| Compound | Space group | Method | Remark | Result |
|---|---|---|---|---|
| Ba2CrTaS6 | No. 166 | r2SCAN | - | electron density-of-states effective mass 1.8 m₀; effective density of states at the conduction band edge at 300 K 6.1e+19 per cm³; gap to the next-higher conduction band in the same spin channel 0.13 eV; hole eff. mass 0.70 m₀; hole DOS mass m_dh 0.71 m₀; N_V (300 K) 1.5e+19 per cm³ |
| Zr5PdBi3 | No. 193 | r2SCAN | - | electric field gradient (EFG) V_zz at palladium nuclei 2.02 ×10²¹ V/m²; palladium electric field gradient (EFG) asymmetry parameter 0.00; magnitude of the Pd quadrupole coupling constant 32.3 MHz; highest ν_NQR(Pd) 9.69 MHz; electric field gradient (EFG) V_zz at bismuth nuclei 8.55 ×10²¹ V/m²; bismuth electric field gradient (EFG) asymmetry parameter 0.17 |
| Nb4B3C2 | No. 63 | r2SCAN | - | real part ε_1 of the complex permittivity for 633 nm light 4.0; imaginary part of the dielectric constant at a wavelength of 633 nm 37 |
| Ti6ZnC4 | Cmcm | r2SCAN | - | plasma frequency 2.76 eV; rms band velocity at the Fermi level 3.18 ×10⁵ m/s; ρ·λ 21.6 ×10⁻¹⁶ Ω m²; minimum unscreened plasma frequency 1.91 eV; max. plasma freq. 3.53 eV; resistivity–mean free path product along the best axis 13.5 ×10⁻¹⁶ Ω m² |
| C6H8O4Zn | No. 2 | r2SCAN+rVV10 | - | electron m* at 19° relative to [1−1−1] 2.4 m₀; electron m* at 17° relative to [01−1] 6.7 m₀; electron m* at 33° relative to [111] 11 m₀ |
| CsTbGeS4 | No. 4 | r2SCAN+rVV10 shifted to the HSE06 gap | 4f levels left out | optical absorption edge at 1 μm⁻¹ (direct transitions only) 3.66 eV; computed absorption onset energy minus bandgap 0.17 eV; optical absorption edge at 10 μm⁻¹ (direct transitions only) 4.16 eV; linear absorption coefficient (direct transitions, 589 nm) 0.00 per μm; maximum theoretical PV efficiency for a 0.5-micrometer-thick absorber (direct absorption only) 0.6 % |
| Tl2InGaBr6 | No. 148 | r2SCAN+rVV10 | - | NN In–Br separation 2.68 Å; NN Ga–Br separation 2.97 Å; NN Tl–Br separation 3.33 Å |
| BaCuTe2 | I-4m2 | r2SCAN+rVV10 | - | NN Cu–Te separation 2.57 Å; NN Ba–Te separation 3.60 Å |
| Zr3NiS | No. 62 | r2SCAN | - | (ρλ)_max (worst transport axis) 52.1 ×10⁻¹⁶ Ω m² |
| YSc2ZnC | P4/mmm | r2SCAN | - | bulk modulus K 91 GPa |
| Ti6C3O2N | No. 12 | r2SCAN | - | partial DOS of Ti 3d states at E_F per eV and Ti atom 0.54; partial DOS of C 2p states at E_F per eV and C atom 0.050; partial DOS of O 2p states at E_F per eV and O atom 0.082; partial DOS of N 2p states at E_F per eV and N atom 0.069 |
| Mg2Au3Al | No. 65 | r2SCAN | - | real part ε_1 of the complex permittivity for 633 nm light -28; imaginary part of the dielectric constant at a wavelength of 633 nm 22 |
| TiTaNbRh | No. 99 | r2SCAN | - | electric field gradient (EFG) V_zz at titanium nuclei 0.53 ×10²¹ V/m²; titanium electric field gradient (EFG) asymmetry parameter 0.00; magnitude of the Ti quadrupole coupling constant 3.17 MHz; highest ν_NQR(Ti) 0.680 MHz; electric field gradient (EFG) V_zz at tantalum nuclei 2.98 ×10²¹ V/m²; tantalum electric field gradient (EFG) asymmetry parameter 0.00 |
| LaCuZnFeO6 | No. 7 | HSE06 | - | largest magnitude of the magnetisation integrated over one Fe-centred atomic sphere 3.24 Bohr magnetons |
| LaYCuSi3 | No. 69 | r2SCAN | - | color coordinate L* 74; a* value 8; b* value 3; C* (CIELAB color) 9 |
| Ti2Ni2Zn3 | R-3m | r2SCAN | - | ΔE_f -0.30 eV per atom |
| Ag2H2F5 | No. 12 | r2SCAN | - | ΔE_f -1.41 eV per atom |
| Ba2OI2 | No. 72 | r2SCAN+rVV10 shifted to the HSE06 gap | - | optical absorption edge at 1 μm⁻¹ (direct transitions only) 4.88 eV; computed absorption onset energy minus bandgap 0.86 eV; optical absorption edge at 10 μm⁻¹ (direct transitions only) 5.38 eV; linear absorption coefficient (direct transitions, 589 nm) 0.00 per μm; maximum theoretical PV efficiency for a 0.5-micrometer-thick absorber (direct absorption only) 0.0 % |
| TiSnSe2 | No. 187 | r2SCAN | - | magnitude of the spin contribution to the titanium magnetic moment in the presence of SOC 0.54 Bohr magnetons; total spin magnetic moment with spin-orbit coupling 0.72 μB per formula unit |
| Cs2MnF4 (cesium tetrafluoromanganate(II)) | No. 139 | r2SCAN+U | - | basal-plane hole effective mass 27 m₀ |
| Hf3ZrZn8 | P3m1 | r2SCAN | - | V/N 16.2 Å³ per atom |
| BaZn2Al2 | I4/mmm | r2SCAN | - | reflectance trough wavelength 480 nm; minimum reflectance of the dip 51 % |
| Ba6IrPt2 | No. 148 | r2SCAN | - | electronic density of states N(E_F) with SO coupling 0.74 per eV per atom |
| BeCdGe2P4 | No. 82 | r2SCAN | - | ΔE(VB1–VB2) 0.00 eV |